Simulation summary

amorphous GaZnO_x (Ga/Zn = 1/5), Zn atom (bonded to 5 O; to 4 O without the defect; 3.57 Å from the defect) at interstitial H (charge -1; as a hydroxyl; nearest metals Zn at 2.4 Å, Zn at 2.6 Å, Zn at 2.7 Å, Zn at 2.7 Å and Zn at 2.7 Å) | HSE06 on r2SCAN geometries (remark: such values missed their lab check; a learned potential made the glass; metals trap two of the electrons, and in HSE06 such forms are almost never as stable as charge +1; includes a lasting rearrangement of the glass) | ⁶⁷Zn quadrupole coupling constant (C_Q) 23.5 MHz
Ru(0001), with a quarter layer of O in hcp hollows (2×2), O atom (bonded to C and Si) of intact adsorbed Si(nPr)(OMe)3, coverage 0.57 per nm² | PBEsol ΔSCF on r2SCAN+rVV10 geometries (remark: its lab check passed, but had no case like this) | BE(O 1s) relative to the Fermi edge with single-line experimental calibration 532.67 eV
nickel silicide Ni<sub>3</sub>Si (space group Pm-3m), L1_2 structure, uniaxial tension along [100], all other stress components relaxed | DFT (r2SCAN) (remark: run without spin, though a magnetic state lies lower at the highest stress; past the first instability in r2SCAN) | relative change in volume ΔV/V<sub>0</sub> under 5% tensile strain 2.0 % | relative change in volume ΔV/V<sub>0</sub> under 7.5% tensile strain 3.2 % | relative change in volume ΔV/V<sub>0</sub> under 10% tensile strain 4.6 % | relative change in volume ΔV/V<sub>0</sub> under 12.5% tensile strain 6.0 % | relative change in volume ΔV/V<sub>0</sub> under 15% tensile strain 7.5 % | relative change in volume ΔV/V<sub>0</sub> under 17.5% tensile strain 9.0 %
tantalum carbide Ta<sub>2</sub>C (space group P-3m1), Au substitutional on Ta (Au<sub>Ta</sub>) | optB86b-vdW on r2SCAN geometries (remark: not checked against measurements) | heat of solution of gold (references: bulk Au and bulk Ta) 3.38 eV
fluorinated monoclinic HfO<sub>2</sub>(-111) with a surface F density of 18.3 × 10¹⁴ cm⁻², W atom (bonded to 6 F) of intact adsorbed WF6, coverage 0.76 × 10¹⁴ cm⁻² | PBEsol ΔSCF on r2SCAN+rVV10 geometries (remark: its lab check passed, but had no case like this; the surface is metastable, as it has a lower form; its calibration, in a metal, may not carry over; a bond of the surface opens; less sure, as electrons probably drifted into a level that the hole pulls down; functionals disagree widely; less sure for a transition metal in a compound) | W 4f7/2 binding energy (referenced to the vacuum level of the adsorbate-free surface, calibrated to one measured line) 44.96 eV
molybdenum silicide Mo<sub>3</sub>Si (space group Pm-3n), W diffusing by the vacancy mechanism, substitutional on the Mo site, paired with V_Mo | DFT (r2SCAN) (remark: not checked against measurements) | E<sub>b</sub>(solute–vacancy), with E<sub>b</sub> > 0 for attraction 0.03 eV
CH<sub>3</sub>NH<sub>2</sub> adsorbed on the Pt (111) facet | detailed balance with unit sticking on RPBE//rev-vdW-DF2 (remark: the same calculation in rev-vdW-DF2 missed its lab check on binding energies) | common logarithm of the desorption rate coefficient k<sub>des</sub> in s⁻¹ at 200 °C 10.8 | common logarithm of the desorption rate coefficient k<sub>des</sub> in s⁻¹ at 300 °C 11.8 | common logarithm of the desorption rate coefficient k<sub>des</sub> in s⁻¹ at 400 °C 12.5
aqueous [Rh(NH3)(OH)(H2O)4]²⁺, octahedral, singlet | ωB97M-V/SMD//B3LYP-D4 with no outer waters | partial charge on Rh from IAO population analysis 1.35 e | intrinsic atomic orbital charge on the ammonia ligand 0.37 e | IAO group charge averaged over the water ligands 0.20 e | sum of IAO atomic charges over the OH ligand -0.53 e | intrinsic atomic orbital (IAO) charge of the most positive hydrogen 0.449 e
wurtzite GaN (space group P63mc), Ca on Ga's site next to Fe on Ga's site, charge 0, spin 2, about Cs symmetry, nucleus: Fe with 4 N at 1.82 to 1.95 Å, part of the defect and with the most spin | r2SCAN on HSE06 geometries (remark: transition-metal guests' couplings missed their lab check; the orbital term is left out, and may be large) | ⁵⁷Fe Fermi contact coupling -9.88 MHz | anisotropic ⁵⁷Fe hyperfine coupling constant b (A∥ = a + 2b) -1.65 MHz
the aqueous conversion of [Zr(C8H4O4)(OH)2(H2O)3] (capped octahedral, singlet, ligand bound by 2 carboxyl O) to [Zr(C8H4O4)(OH)2(H2O)2] (octahedral, singlet, ligand bound by 2 carboxyl O), balanced by liquid water; ligand, in any protonation state: phthalate | r2SCAN-D4/SMD//B3LYP-D4 with no outer waters (remark: not checked against measurements) | ΔG⦵ at 25 °C -1.2 kJ/mol
hydroxylated Al<sub>2</sub>O<sub>3</sub>(0001) of the α phase, with 15.3 bridging OH groups per nm², reaction O-H* + (O)2GaMe* → (O)3Ga* + CH4 (later ligand exchange; following O-H* + GaMe3 → O-GaMe2* + CH4 and then O-H* + O-GaMe2* → (O)2GaMe* + CH4; the grafted Ga is bonded to two O and one OH of the surface), A<sub>cell</sub> = 1.37 nm² | RPBE//r2SCAN+rVV10 (remark: not checked against measurements) | reaction energy to the separated products 0.21 eV | energy change to the adsorbed products, before desorption 0.31 eV | E<sub>des</sub> of the gas-phase product -0.10 eV
bare RuAl(110), ordered monolayer of the carboxylic acid C13H10O2 (R-COOH → RCOO* + ½ H2, R = biphenyl-4-yl), 3.19 molecules per nm², 2 per cell | optB88-vdW on rev-vdW-DF2 geometries (remark: this kind of calculation missed its lab check; r2SCAN+rVV10's magnetism here may be an artefact; such changes were mostly too negative; noisy by about 0.05 eV) | work function shift relative to the uncoated surface -0.95 eV
zinc-blende InP (space group F-43m), Re on In's site, net spin 1 μB at charge +1 and 0 μB at charge 0 | hybrid DFT (HSE06) | (+1/0) level relative to the valence band maximum 0.56 eV | (+1/0) level's depth below the conduction band minimum 0.79 eV
pristine Ge(100) in the p(2×2) buckled-dimer reconstruction after an uptake of 3.1 HCl nm⁻², recoil ejection of H from the surface, 1.28 nm² slab at 0 K, H launched along the outward normal from 0.52 Å below the top atom, 1 bond to substrate Ge | HSE06 on r2SCAN geometries (remark: the same calculation in r2SCAN missed its lab check on differences between elements' cohesive energies) | vertical dissociation energy for removing a neutral hydrogen atom at fixed geometry 3.14 eV
Si(100)-(2×1), with one NH2 and one H on each dimer, and every NH2 on the same side of the row, F atom (bonded to Si of the surface; one of 2 alike) of reacted SF6 (split into F4S (with no bond to the surface) and 2 × F (on Si)), coverage 0.85 per nm² | r2SCAN+rVV10 (remark: other products may be lower) | adsorbate–surface F–Si bond length 1.61 Å | perpendicular height above the outermost heavy atom of the adsorbate-free substrate -0.1 Å
the aqueous cleavage of the Si-C bond of SiF3-CH=CH2 (a cluster model of a low-k film, as made or after a plasma) by water, 3 further explicit waters, in pure water, associative path | LC-ωPBE-D3(BJ)/SMD//B3LYP-D4 (remark: this method missed its lab check) | Gibbs free energy of the product complex relative to the separated reactants at 25 °C -74.8 kJ/mol
reaction Al(CH<sub>3</sub>CH(CH<sub>2</sub>)CH<sub>3</sub>)3* → Al(CH<sub>3</sub>CH(CH<sub>2</sub>)CH<sub>3</sub>)2* + CH<sub>3</sub>CH(CH<sub>2</sub>)CH<sub>3</sub>* on Al/Ni-terminated NiAl(110) precovered with 7.3 CO per nm², slab cell with a surface area of 1.64 nm² | harmonic transition-state theory on rev-vdW-DF2 (remark: this method missed its lab check on clean surfaces' barriers; it may split as it lands; the barrier may be far too high, as the top wasn't joined to the reactant; no saddle, as the path falls straight to the products; may be too fast, as any rise to the separated fragments isn't counted) | log10 of the forward rate coefficient in s⁻¹ at 200 °C 3.0 | log10 of the forward rate coefficient in s⁻¹ at 300 °C 4.4 | log10 of the forward rate coefficient in s⁻¹ at 400 °C 5.4
amorphous 1:3:6 indium-gallium-zinc oxide, Zn atom (bonded to 4 O; 3.93 Å from the defect) at an O vacancy with one H 3.6 Å away (charge -1; as H on metal; the missing O was bonded to 4 Zn; the metals nearest to the vacant site are Zn at 1.6 Å, In at 1.6 Å, Zn at 1.9 Å, Zn at 3.3 Å and Zn at 3.5 Å) | LAK on r2SCAN geometries (remark: such values missed their lab check; a learned potential made the glass; metals trap two of the electrons, and in HSE06 such forms are almost never as stable as charge +1) | ⁶⁷Zn quadrupole coupling constant (C_Q) 27.5 MHz
solid Fe(C9H11O)(C5H5) (C9H11O has SMILES CCCC([O-])=C1C=CC=C1), molecular crystal, space group P212121, 4 formula units per primitive cell | r2SCAN+rVV10//rev-vdW-DF2 (remark: the same calculation in rev-vdW-DF2 missed its lab check on differences between like compounds; melting and decomposition are ignored) | log10 vapour pressure (Pa) at 25 °C -3.5 | log10 vapour pressure (Pa) at 75 °C -0.6 | log10 vapour pressure (Pa) at 125 °C 1.5 | log10 vapour pressure (Pa) at 175 °C 3.2 | sublimation temperature T<sub>sub</sub> at a vapour pressure of 1 mmHg 415 K
HfS<sub>2</sub> (P-3m1) with 2.08% Br substitution for S (6.2×10²⁰ cm⁻³), periodically doped bulk layered solid, neutral dopants, cell held at the pristine r2SCAN+rVV10 size and shape, no spin-orbit interaction | r2SCAN on r2SCAN+rVV10 geometries (remark: not checked against measurements) | shift of the lowest split CBM level upon doping -0.066 eV | spectral weight of the lowest sublevel of the split CBM 28 % | shift of the second-lowest split CBM level upon doping -0.009 eV | unfolding weight of the second CBM sublevel in order of increasing energy 63 % | energy change from undoped to doped crystal for the third-lowest sublevel of the conduction band minimum 0.136 eV | spectral weight of the third-lowest level of the split bottom of the conduction band 8 %
amorphous In-Ga oxide (In:Ga = 1:5), Ga atom (bonded to 4 O at 1.79 to 1.89 Å) (the lower in coupling of 2 such), defect-free, quenched sample 6 | r2SCAN with semicore states (remark: such values missed their lab check; a learned potential made the glass) | ⁷¹Ga quadrupole coupling C_Q (eQV_zz/h) -22.5 MHz
splitting of the Ge-Ge bond by aqueous F⁻ in the GeH<sub>2</sub>(GeH<sub>3</sub>)-GeH<sub>3</sub> cluster representing germanium, 1 M etchant, +6 explicit H2O, direct reaction, no adduct formed | PBE0-D3(BJ)/SMD//B3LYP-D4 (remark: this method missed its lab check; no saddle was found, so a constrained structure stands in for it) | Gibbs energy at 25 °C of the second transition state, where the germanium–oxygen bond forms, referenced to infinitely separated reactants 143.4 kJ/mol
β-Ga2O3 (space group C2/m), Hf on Ga's site next to Mg on Ga's site, charge +1, spin 1/2, on the Ga site with 6 O at a mean 2.00 Å and the Ga site with 6 O at a mean 2.00 Å, about C1 symmetry, nucleus: Ga with 6 O at 1.93 to 2.09 Å, 2.09 Å from the atom with the most spin | r2SCAN on HSE06 geometries | ⁶⁹Ga quadrupolar coupling constant C<sub>Q</sub> 15.8 MHz | atomic spin population (Voronoi partitioning) -0.006 electrons
amorphous GaZnO_x (Ga/Zn = 1/2), Ga atom (bonded to 4 O; 2.66 Å from the defect) at interstitial H (charge -1; as a hydroxyl; nearest metals Zn at 2.2 Å, Zn at 2.4 Å, Zn at 2.4 Å, Zn at 2.5 Å and Zn at 2.6 Å) | DFT (r2SCAN) (remark: not checked against measurements; a learned potential made the glass; metals trap two of the electrons, and in HSE06 such forms are almost never as stable as charge +1; includes a lasting rearrangement of the glass; without the cell's charged background, about 0.2 eV higher per unit of positive charge; with the core hole its sign may differ) | ΔE<sub>B</sub>(Ga 1s, initial state) with respect to the pristine-film Ga average -0.02 eV | change in the atom's initial-state Ga 1s binding energy on introducing the defect -0.23 eV